First-principles data

1. SnSSe (S-Sn-Se from the bottom) on PtSe2 bilayer as its top layer slides from the AbC AcB into the AbC BaC stacking, stacking sequence read from the bottom up, capital letters denote anions, lattice-matched by strain: DFT-LDA (remark: not checked against measurements) unit cell length a 3.687 Å
2. bilayer of MoSiGeN4 (N-Si-N-Mo-N-Ge-N from the bottom) on WSi2N4 sliding from AbBcBbA BcCaCcB to AbBcBbA CaAbAaC stacking, stacking sequence read from the bottom up, capital letters denote anions, lattice-matched by strain: optB86b-vdW (remark: not checked against measurements) unit cell length a 2.930 Å, change in the vacuum-to-vacuum electric potential difference, top minus bottom -303.8 mV, switchable out-of-plane polarization P_2D (half the absolute change in dipole per area) 1.345 pC/m, peak interlayer shear stress (out of AbBcBbA BcCaCcB stacking) 499 MPa
3. monolayer α-In2Se3-type AlGaTe3 whose planes run Te, Al, Te, Ga, Te from the bottom, optimized from a polar initial structure, lower metal tetrahedrally and upper metal octahedrally coordinated: r2SCAN+rVV10 (remark: the polar form is unstable; another form is lower than the polar one) unit cell length a 4.097 Å
4. a bilayer of ZrSSe (S-Zr-Se from the bottom) on PtSe2 sliding from AbC AcB to AbC BaC stacking, sites lettered from the bottom, anions in capitals, strained to a common lattice: optB86b-vdW (remark: not checked against measurements) unit cell length a 3.709 Å, change in the vacuum-to-vacuum electric potential difference, top minus bottom -108.2 mV, switchable out-of-plane polarization P_2D (half the absolute change in dipole per area) 0.479 pC/m